Computed values

We ran rev-vdW-DF2 on solid V(C8H7F3NO2)3 (C8H7F3NO2 has SMILES Cc1nc(C=C([O-])C(F)(F)F)oc1C) (molecular crystal, space group P21/c, 4 formula units per primitive cell) and found that its mean V-O bond length is 1.968 Å, its mean V-N bond length is 2.097 Å, its minimum intermolecular N–H distance is 2.60 Å, its minimum intermolecular F–C distance is 2.98 Å and its shortest nonbonded C...C distance between molecules is 3.33 Å. We ran HSE06-D3(BJ)//r²SCAN+rVV10 on the reaction SiHCl(g) → SiHCl* (addition to dangling bonds; one Si atom bonds to the bare site) at a bare Si atom on otherwise H-terminated 3C-SiC(001)-(2×1) surface (a neighbouring Si bears H, 1.52 nm² cell) (remark: not checked against measurements) and found that its reaction energy ΔE, separated reactants → product is -2.59 eV. When one Pb atom on suspended single-layer 1H-MoS2 with one O substituting for S on the upper side is calculated with HSE06+rVV10 on r²SCAN+rVV10 geometries (remark: the same calculation in r2SCAN+rVV10 missed its lab check), the −ΔE_ads at the most stable site, relative to the free atom is 1.27 eV, the relative energy of the permeation transition state (reference: isolated atom) is 4.75 eV, the energy of the most strongly bound site measured from the adatom state on the pristine sheet is -0.16 eV and the energy at the through-sheet saddle point with respect to an adatom on the defect-free sheet is 5.85 eV. When the gas-phase protolysis Hf(OH)2Cl2 + H2O → Hf(OH)3Cl + HCl is calculated with ωB97M-V//ωB97X-D3(BJ) (remark: this method missed its lab check on transition metals' reaction enthalpies), the enthalpy change from reactants to products at 298 K is 27.8 kJ mol⁻¹, the reaction free energy ΔG at 100 °C and 1 bar is 25.8 kJ mol⁻¹, the reaction free energy ΔG at 200 °C and 1 bar is 25.0 kJ mol⁻¹, the reaction free energy ΔG at 300 °C and 1 bar is 24.0 kJ mol⁻¹ and the reaction free energy ΔG at 400 °C and 1 bar is 22.8 kJ mol⁻¹. We ran r²SCAN on a F(O)-Ti(Hf) pair in baddeleyite-type HfO2 (on the O site with 3 Hf neighbours at a mean 2.08 Å, net spin 1 μB at charge 0 and 2 μB at charge -1) (remark: the host also self-traps holes; such values missed their lab check) and found that its emission linewidth at 0 K for hole capture by the -1 charge state is 0.53 eV. We ran DLPNO-CCSD(T)/CBS//B3LYP-D4 plus ωB97M-V/SMD solvation on the aqueous-phase reaction of Si(OH)3-OH with F⁻ that breaks the Si–O bond (4 further explicit waters, etchant at 1 mol/L, an alternative to the lowest path found, associative path) (remark: this method missed its lab check) and found that its overall free-energy barrier ΔG‡ (25 °C, largest climb from the reactants or any earlier minimum) is 79.0 kJ mol⁻¹. When the ligand redistribution IrH3F3(g) + BH3(g) → IrH4F2(g) + BH2F(g) is calculated with ωB97X-D3(BJ), the d(B–F) of the new bond in the second product is 1.32 Å, the Mayer bond index for the B-F bond formed in the second product is 1.21 and the net charge on B in the second product from Hirshfeld population analysis is 0.26 e. We ran optB88-vdW//rev-vdW-DF2 on SiHI2 adsorbed on Si-terminated C54-TiSi2(111) precovered with 3.9 (Cp) per nm² (1.82 nm² cell) (remark: the same calculation in rev-vdW-DF2 missed its lab check on clean surfaces; the layer rearranges into a higher form than its reference, and a lower one may exist; an adsorbed state may be short-lived; the layer has a lower arrangement that the search missed; the clean surface's cell may differ in width) and found that its ΔΔE_ads vs. clean surface (positive = weaker binding) is 1.14 eV. We ran RPBE//r²SCAN+rVV10 on the reaction La(OH)2* + Cl* → La vacancy + LaCl(OH)2(g) at a top La atom (originally bonded to 8 Cl) on (10-10) surface of LaCl3 (1.96 nm² cell) (remark: not checked against measurements) and found that its desorption energy of the volatile etch product is 2.98 eV. When Cu diffusion along the coincidence interface of Ru(0001) with Si-terminated 3C-SiC(111) (matched at 4:3 surface cells, rotated by 30°, SiC strained by 1.4% and 1.4%) is calculated with GGA-PBEsol (remark: the same calculation in r2SCAN missed its lab check; an idealized interface), the Em of the substitutional Cu–Ru vacancy pair along [2-1-10] is 1.83 eV and the Em of the substitutional Cu–Ru vacancy pair along [01-10] is 1.83 eV. When H transfer to the surface (AlH(CH3)2* → Al(CH3)2* + H*) on the Al-terminated Al3Ta(110) slab with a preadsorbed Cl layer of 8.6 atoms nm⁻² (1.4 nm² cell) is calculated with harmonic transition-state theory on r²SCAN+rVV10//rev-vdW-DF2 (remark: the same calculation in rev-vdW-DF2 missed its lab check on clean surfaces' barriers; the layer has a lower arrangement that the search missed; the surface itself rearranges; counts from the reactant's rearranged layer; may include a further rebuilding of the surface; the barrier may be too low, as DFT didn't follow the whole path), the log10(sr) at 300 °C, with sr the reactive sticking coefficient without blocking by the layer is 0.0. We ran optB88-vdW//rev-vdW-DF2 on the dissociation of adsorbed HCOOH to adsorbed CHOH and O on Mo(321) with 1.8 preadsorbed acetylacetonate ligands per nm² (1.67 nm² cell, acac: acetylacetonate) (remark: not checked against measurements; the layer has a lower arrangement that the search missed) and found that its ΔEr (each adsorbed species calculated separately) is -1.16 eV. When the point defect Cu(Nb) in ferroelectric LiNbO3 (R3c) is calculated with DD-RSH-CAM (remark: a further charge may be stable; a charge may not be stable; this method missed its lab check), the lower limit of the stable charge states is -4 e. We ran HSE on a Si(Al)-N(i) pair in 2H-AlN (charge +1, spin 1/2, about Cs symmetry, nucleus: Al with 4 N at 1.87 to 1.88 Å, 3.7 Å from the atom with the most spin, mean of 2 alike) (remark: the isotropic part lacks core polarization) and found that its isotropic component of the aluminum-27 hyperfine interaction is 3.91 MHz and its ²⁷Al dipolar hyperfine coupling b (A∥ = a_iso + 2b) is 0.57 MHz. When a single Al atom adsorbed on monolayer WSe2 is calculated with r²SCAN+rVV10, the shortest distance to an Se atom at the transition state of the lowest-barrier hop is 2.74 Å, the perpendicular height at the transition state for the most favourable hop, referenced to the clean surface's highest atom is 2.19 Å, the Bader charge at the saddle point for the most favorable hop is 0.62 e and the Hirshfeld spin moment (absolute value) of the diffusing adatom at the top of the lowest hopping barrier is 0.29 μB. When Pca2₁ HfO2 with 6.25% Mg on cation sites, compensated by vacancies on 3.12% of O sites ((111) film at 0% biaxial strain, one quasi-random Hf30Mg2O62 cell, uniform polarization reversal with oxygen crossing the cation planes, through Pbcm) is calculated with r²SCAN (remark: not checked against measurements), the ferroelectric switching barrier is 180.9 meV per formula unit, the energy of the switched state relative to the initial state, with the dopant sites unchanged is 18.8 meV per formula unit and the ferroelectric polarization Ps along c, half of the total reversal 2P_s is 69.9 μC cm⁻². We ran r²SCAN on Pt on W's site in amorphous W2C (mean over sites) (remark: not checked against measurements; a learned potential made the glass; only 1 site gave a value; sites were chosen for an easy hop of the host's atom) and found that its impurity–vacancy binding energy with a neighboring V_W (positive values mean attraction) is -0.82 eV, its jump barrier into an adjacent tungsten vacancy is 1.12 eV and its activation energy of the vacancy hop relative to that of W itself (difference in barriers minus vacancy binding) is 0.92 eV. When Nb dissolved in RuSi (Pm-3m) (rich limits set by the pure elements or spontaneous vacancies, ignoring other compounds) is calculated with r²SCAN (remark: not checked against measurements; this route is in doubt), the Q_int (equilibrium, Ru-rich, from the most stable site) is 9.02 eV and the Q_int (equilibrium, Si-rich, from the most stable site) is 9.29 eV. We ran RPBE on B substituting for Si at the coincidence interface of Si-terminated NiSi2(111) with N-terminated TiN(111) (one solute atom per 0.88 nm², matched at 7:12 surface cells, rotated by 10.9°, TiN strained by -2.8% and -2.8%) (remark: not checked against measurements; an idealized interface, with no sites tried inside the TiN; the solute relaxes over 1 Å off that site) and found that its impurity segregation energy at the most favourable site with respect to a substitutional lattice site in bulk NiSi2 (negative = exothermic) is -1.20 eV. When antipolar Pbca-ZrO2 with 3.12% of the host cations replaced by silicon and 3.12% by tin (stress-free, one quasi-random Zr30SiSnO64 cell) is calculated with HSE06 on r²SCAN+rVV10 geometries (remark: not checked against measurements), the calculated VBM–CBM gap (counting any defect levels) is 5.1 eV. When an O atom (bonded to 3 In; 3.72 Å from the defect) at interstitial H (charge -1; as H on metal; nearest metals In at 1.8 Å, Ga at 2.5 Å, Zn at 2.7 Å, In at 3.0 Å and Ga at 3.1 Å) in amorphous In-Ga-Zn oxide (In:Ga:Zn = 3:2:1) is calculated with r²SCAN (remark: not checked against measurements; a learned potential made the glass; usually not the lowest form at this charge; without the cell's charged background, about 0.2 eV higher per unit of positive charge; with the core hole its sign may differ), the initial-state O 1s binding energy relative to the average for oxygen in the defect-free film is -0.58 eV and the O 1s BE shift (initial state only, same atom, defective minus pristine) is -0.07 eV. We ran DD-PBE0 on Cl interstitial in amorphous In-Ga-Zn-O (In:Ga:Zn = 2:3:1) (at a site where it rests at charge -1 as a chloride ion, with Cl bonded to In at 2.55 Å, In at 2.76 Å, Fermi level at the conduction band minimum, against ½Cl2) (remark: a learned potential made the glass; not checked against measurements; one site in one model; includes a lasting rearrangement of the glass) and found that its defect formation energy, q = -1 is -1.03 eV. We ran ωB97M-V//ωB97X-D3(BJ) on the gas-phase ion-pair formation e⁻ + RhCp(vtms)(CO) → RhCp(vtms)⁻ (rearranged) + CO⁺ + e⁻ (vtms: vinyltrimethylsilane) (remark: not checked against measurements) and found that its thermodynamic threshold energy at 0 K is 14.72 eV. We ran r²SCAN on a Ga atom (bonded to 5 O; 2.41 Å from the defect) at an O vacancy holding two H (charge 0; as two H on metals; the missing O was bonded to 2 Ga; nearest metals Ga at 1.7 Å, Ga at 1.9 Å, Ga at 2.6 Å, In at 3.4 Å and In at 3.5 Å) in amorphous In-Ga oxide (In:Ga = 1:2) (remark: such values missed their lab check; a learned potential made the glass; includes a lasting rearrangement of the glass) and found that its ⁷¹Ga C_Q is 17.7 MHz and its electric field gradient asymmetry parameter is 0.34.